Computed values

Crystal	Symmetry	experiment	Functional	Energy of formation [eV per atom]
orthorhombic K3Mn2H2F5	Immm	-	r2SCAN+rVV10	-2.2
cubic TaOsIrZn	F-43m	-	r²SCAN	-0.5
cubic Pd3Sb	Pm-3m	-	r²SCAN	-0.3
orthorhombic Fe2W2MoO12	Pbcn	-	r2SCAN+U	-2.0
tetragonal LiBaMgRuSi	P4/nmm	-	r²SCAN	-0.3
AgHF2	Amm2	-	r²SCAN	-1.4
alpha-GeTe	R3m	formation enthalpy = -33.4 kJ/mol (298 K)	rev-vdW-DF2	-0.1
SrTh3N4	R-3m	-	r²SCAN	-1.6
TlSe-type TlInSe2	-	-	LAK	-0.7
tetragonal Rb2SbH	I4mm	-	r2SCAN+rVV10	-0.4
tetragonal Zn2PBr	I-42d	-	HSE06	-0.6
rhombohedral Sr4H2O3	R-3m	-	r²SCAN	-2.1
trigonal Zr3Ti3W4Te3Se13S4	P3	-	r²SCAN	-1.1
tetragonal KSiTe2	P42/n	-	r2SCAN+rVV10	-0.6
La2Zn4ThO4S5	I-4m2	-	r²SCAN	-2.3
Y3Mg50Zr	P3m1	-	r²SCAN	0.0